Simulation summary

Formula, Case, Theory, Remark, "Isotropic part of the 177Hf hyperfine tensor at the atom with the largest spin, charge state 0 [MHz]"
interstitial H near the interface of amorphous HfO2 on amorphous SiO2, "0.4 Å into the amorphous SiO2 from interface 2, bonded to 1 O at charge +1, bonded to 1 Si at charge -1", HSE06, "one site in one model; the H stays a proton, with its electrons on the stack's own atoms; this method missed its lab check", 234.0
interstitial H near the interface of amorphous HfO2 on amorphous Al2O3, "2.3 Å into the amorphous HfO2 from interface 2, bonded to 1 O at charge +1, bonded to 2 Hf at charge -1", HSE06, "one site in one model; the H stays a proton, with its electrons on the stack's own atoms; this method missed its lab check", 549.2